DFT results

Within r²SCAN molecular dynamics, the recoil ejection of Zn from the surface of bare amorphous InGaZnO4 (kick along the outward normal to the Zn atom, which has 3 Zn-O bonds to the surface and lies 1.55 Å below the highest atom, 1.16 nm² cell at 0 K, one trajectory after a recoil of 11.84 eV) (remark: a learned potential made the glass) is found to have a vertical rise Δz of Zn at 8.98 fs of 0.53 Å, a vertical rise Δz of Zn at 18.62 fs of 1.06 Å, a vertical rise Δz of Zn at 27.28 fs of 1.50 Å, a vertical rise Δz of Zn at 38.97 fs of 2.03 Å, a vertical rise Δz of Zn at 52.67 fs of 2.56 Å and a vertical rise Δz of Zn at 68.83 fs of 3.09 Å.